DFT results

r2SCAN run on Hf2O3 [#115] finished: modulus of elasticity in shear = 135 GPa, modulus of elasticity = 345 GPa
HSE06 run on LiNiO2 [I41/a] finished: volume = 8 Å^3/atom
r2SCAN+rVV10 run on ZnGa2As2 [P3] finished: volume = 21 Å^3/atom
spin-polarised G0W0 from HSE06 (with PBEsol+U's spin-orbit coupling added) run on rhombohedral FeF3, start: HSE06 finished: Eg (HSE06+G0W0+SOC) = 7.96 eV, exchange splitting of the conduction band minimum from G0W0 on top of HSE06 including spin-orbit coupling = 0.00 eV, HSE06+G0W0+SOC energy of the lowest empty d level relative to the conduction band minimum = 0.00 eV
r2SCAN run on WB4(10-10) surface [#194] finished: specific surface energy = 3.0 J m⁻²
r2SCAN+rVV10 run on LiZrNTe [#156] finished: magnetic moment per atom = 0.0 μB per atom
r2SCAN run on Mg2AlNbO6 [#146] finished: formation energy from the elements = -3.0 eV atom⁻¹
r2SCAN run on LaGaO2 [#129] finished: volume = 17 Å^3/atom